[GGA-PBEsol] Li₆SbBi [R3̄m, no. 166], neutral antimony vacancy, -0.5% equibiaxial strain in (0001) ∥ cubic {111}, supercell size: 32 atoms, pure elemental reservoirs: formation enthalpy = 3.42 eV